crystal; symmetry; case; theory; remark; result
tetragonal MnNi3Sn8; P422, no. 89; -; BEEF-vdW; -; net moment 0.25 μB per atom
tetragonal AgHg2GaSe4; I-42m, no. 121; In_{Hg} defect, 1/8 substitution; r2SCAN meta-GGA; -; substitution energy -0.45 eV
rhombohedral Zr6CrN7; R-3m, no. 166; -; r²SCAN+rVV10; -; "density of states within about 0.4 eV of the Fermi level 0.294 states/eV per atom; spin polarisation near the Fermi level -5.40 %; largest spin moment on one atom 2.399 μB"
monoclinic La6IrRhO14; C2/m, no. 12; -; HSE06 hybrid DFT; doubtful; theoretical band gap 0.92 eV